Simulation summary

We ran RPBE ΔSCF on r2SCAN+rVV10 geometries on a C atom (bonded to H, 2 C and Hf, and to Mo of the surface) of intact adsorbed Hf(MeCp)2Me(OMe) on bare Mo(110) surface (adsorbed at a surface density of 0.65 × 10¹⁴ per cm²) (remark: its lab check passed, but had no case like this; partly dissociated, with a bond stretched by over 18%; at best metastable, as a reacted form is lower) and found that its C 1s BE (vs. EF, one-point calibration to experiment) is 284.73 eV.